First-principles data

Y2Sc4Al3InN10 (space group C2/m) | GGA-PBEsol (remark: doubtful) | CBM effective mass: 0.45 m0
HfTa5Mo4 (space group P4/mmm), (110) surface, 9.1 Å film | MS-PBEl | mean density of states in a window of roughly ±0.2 eV centred on EF: 0.801 states/eV per atom
Br2 Cl2 Mn1 Na2 (space group Pmm2) | LDA (remark: doubtful: it includes the strain energy of another functional's geometry) | ΔHf: -1.44 eV/atom
NiPt3Pd8Tl4 (space group I4/mmm) | SOGGA | volume per atom: 15.8 A^3/atom
In2 Se4 Zn1 (space group P4̄2m) | vdW-DF | hole conductivity effective mass (directional harmonic mean): 0.314 m0 | arithmetic mean of the Voigt and Reuss shear moduli: 16.96 GPa | VRH-averaged elastic modulus E: 43.24 GPa | elastic constant C11: 45.43 GPa | elastic constant C12: 26.46 GPa | elastic constant C13: 24.69 GPa
Sc3Ge2 (space group R-3), Ta substituting for Sc (13-fold site), 1 in 18 | r²SCAN | substitution energy E_sub: 1.40 eV
Mn1 O6 Pb1 Po1 (space group P312), neutral native oxygen interstitial (Oᵢ), 27-atom cell, from the pure elements | TM (remark: doubtful: it includes the strain energy of another functional's geometry) | defect formation energy: 2.57 eV
Al4 Au3 Ca2 In1 (space group P4̄m2), germanium replacing indium (Ge_In), 1 in 4 | GGA-PBEsol | substitution energy E_sub: -0.25 eV
NiSnSb (space group Pmn21), (010) surface, 10.9 Å film | GGA-PBEsol (remark: doubtful) | mean density of states in a window of roughly ±0.2 eV centred on EF: 0.556 states/eV per atom
Pd1 Rh3 (space group P4/mmm), ruthenium replacing rhodium (Ru_Rh) (next to 12 Rh), 1 in 24 | GGA-PBEsol | mean density of states in a window of roughly ±0.4 eV centred on EF: 1.395 states/eV per atom
Al3 As2 B1 P2 (space group Cm) | mBJ | hole conductivity effective mass (directional harmonic mean): 0.346 m0
Ca1 Hf4 S8 (space group R3̄m), neutral sulfur vacancy (V_S) (3-fold site), 26-atom cell | r²SCAN+SOC | mean density of states in a window of roughly ±0.4 eV centred on EF: 0.406 states/eV per atom
Nb4 Rh1 (space group R3̄m), neutral niobium vacancy (V_Nb) (next to 5 Nb and 3 Rh), 35-atom cell, Nb-rich | N12 (remark: doubtful: it includes the strain energy of another functional's geometry) | defect formation energy: 2.72 eV
As1 O8 Sb1 Sr1 Zr1 (space group Cm) | LDA | volume per atom: 14.6 A^3/atom
ordered Hf₀.₂₅Zr₀.₇₅IrSn (space group Pm) | GGA-PBEsol | volume per atom: 19.1 A^3/atom
Al1 Au2 Hf3 (space group Fd3̄m), copper replacing gold (Cu_Au), 1 in 8 | mBEEF | calculated energy gap between occupied and unoccupied states: 0.000 eV